{"compound": "Cs2Na2Mg4Sb3As", "space_group": "I4mm", "method": "r2SCAN+rVV10", "remark": "doubtful: it includes the strain energy of another functional's geometry", "ΔH_mix relative to CsNaMg2Sb2 (P4mm) and CsNaMg2As2 (P4mm) [meV atom⁻¹]": 16.39}
{"compound": "Ba2Ga3Si", "space_group": "P-6m2", "method": "r2SCAN+SOC", "ΔHf [eV per atom]": -0.56}
{"compound": "CdZn3TeS3", "space_group": "Amm2", "method": "PET-MAD-S 1.6 (machine-learned potential)", "bulk modulus B [GPa]": 59}
{"compound": "SrCdBiF", "space_group": "P4/nmm", "system": "+1% uniaxial strain along [110]", "method": "DFT-PBEsol", "total energy per atom referenced to zero strain [meV atom⁻¹]": 0.311, "longitudinal stress in uniaxial tension (+) or compression (−) [GPa]": 0.415}
{"compound": "FeRh2Pb", "space_group": "I4/mmm", "method": "DFT-PBEsol", "net magnetization [μB/atom]": 0.96}
{"compound": "SrMgCu2", "space_group": "R-3m", "method": "DFT (r2SCAN)", "remark": "without LO-TO splitting", "highest Γ-point phonon frequency [cm-1]": 301}
{"compound": "Cd5SSeTe3", "space_group": "R3m", "method": "BEEF-vdW", "V/N [Å3/atom]": 33.8}
{"compound": "LiMgCuSn", "space_group": "F-43m", "method": "DFT-PBEsol", "bulk modulus B [GPa]": 64}